Simulation summary

Compound  Space group  System  Functional  Remark  Direct multiphonon-emission cross section for valence-band hole capture at 300 K, q = -1 [cm²]
monoclinic HfO2  P2_1/c  Na substituting for Hf (Na_Hf), N↑ − N↓ equivalent to 1 μB at q = 0 and 0 μB at q = -1, higher-lying local minimum at q = 0  r2SCAN + one-dimensional multiphonon theory with HSE06 coupling  the host also self-traps holes; from an extrapolated curve; near or past the s-wave limit, so it only shows fast capture; such values missed their lab check badly, and real capture can be far faster  3.6e-15